Calculations on MoCl5 adsorbed on a full inhibitor layer of (dimethylamino)trimethylsilane (bound by SiMe3(NMe2) + F* → C2H6N* + SiC3H9F; 2.5 per nm²) on amorphous HfO2 surface with 6.7 F atoms per nm² (surface cell area 1.19 nm²) with HSE06-D3(BJ)//r2SCAN+rVV10 (remark: not checked against measurements; one patch of a glass that a learned potential made; the slab has a lower form) yield a molecular ΔE_ads (negative for binding) of -1.22 eV.

With ωB97M-V//r2SCAN+rVV10, we obtain for Mo(CO)6 adsorbed on a full inhibitor layer of (dimethylamino)dimethyl(octyl)silane (bound by SiMe2(nOct)(NMe2) + H* → SiC10H23* + C2H7N; 2.8 per nm²), less one molecule per cell, on OH-terminated amorphous SiO2 (4.1 OH nm⁻²) (surface cell area 1.45 nm²) (remark: not checked against measurements; a better pose may have been missed; one patch of a glass that a learned potential made; the reference layer relaxed to a lower form; the slab has a lower form) a molecular ΔE_ads (negative for binding) of -0.58 eV.

Calculations on trimethylindium adsorbed on a full inhibitor layer of (dimethylamino)trimethylsilane (bound by SiMe3(NMe2) + H* → SiC3H9* + C2H7N; 2.7 per nm²), less one molecule per cell, on OH-terminated amorphous Al2O3 (7.2 OH nm⁻²) (surface cell area 1.11 nm²) with r2SCAN+rVV10 (remark: not checked against measurements; one patch of a glass that a learned potential made; the slab has a lower form) yield a molecular ΔE_ads (negative for binding) of -1.32 eV.

Calculations on WF6 adsorbed on bare W(110) (1.13 nm² cell) with optB88-vdW//r2SCAN+rVV10 (remark: not checked against measurements; a lower, reacted state exists) yield a molecular ΔE_ads (negative for binding) of -1.75 eV.